Calculated properties

1. FeB-type TiSi (Pnma, #62), (0 0 1) surface plane, 7.5 Å thick film: PBE density of states within about 0.2 eV of the Fermi level 1.067 states/eV per atom
2. CuO (P4$_2$/mmc, #131), (1 0 1) surface plane, 5.1 Å thick film: PBEsol density of states within about 0.2 eV of the Fermi level 0.722 states/eV per atom